orthorhombic Rb5NdO4 (space group Pmmn, no. 59), V_{O} defect by r²SCAN, against HSE06's band edges (remark: 4f levels left out) -> O vacancy's donor level below the conduction-band bottom 0.70 eV, defect's deepest level, from the nearer band edge 0.70 eV